First-principles data

Task: estimate the r²SCAN result for the Ni(i) defect in zincblende BP (charge +1, 1 unpaired electron).
Answer: Ni–B distance to the 4 nearest B neighbors 2.05 Å, Ni–P distance to the 2 nearest P neighbors 2.33 Å and 3rd to 6th shortest Ni–P interatomic distance 2.34 Å